DFT results

Sc6RuGa2(10-10) surface (No. 189), 6.6 Å film
functional: HSE12
N(E) within ~0.2 eV of EF: 0.700 states/eV per atom

pyrite-type iron ditelluride(001) surface, 6.2 Å film
functional: DFT (LDA)
N(E) within ~0.2 eV of EF: 0.633 states/eV per atom

UPb2(100) surface (No. 65), 4.5 Å film
functional: PBEsol+SOC
N(E) within ~0.2 eV of EF: 1.933 states/eV per atom
max. atomic spin moment ms: 1.263 Bohr magnetons
largest absolute orbital contribution to an atom's magnetic moment: 1.216 Bohr magnetons

SrRhZn (Pnma), (110) surface, 7.7 Å film
functional: optB88-vdW
N(E) within ~0.2 eV of EF: 0.524 states/eV per atom